LiAlH4 in Cc by r2SCAN -> total magnetic moment per atom 0.00 μB per atom
AlNaS2 in I-42d, No. 122 by r²SCAN+rVV10 -> total magnetic moment per atom 0.00 μB per atom
GaNi8V in P4/m, No. 83 by r²SCAN+rVV10 -> total magnetic moment per atom 0.00 μB per atom
Zn2Ir2Ca2B in I4/mmm, No. 139 by r2SCAN -> total magnetic moment per atom 0.00 μB per atom